r2SCAN+rVV10 run on Cs2Ru3Rh3P5 [Imm2], (001) surface finished: surface energy γ = 0.53 J/m²
r2SCAN+rVV10 run on BaGaPt [P2_13, cubic], (210) facet finished: surface energy γ = 0.90 J/m²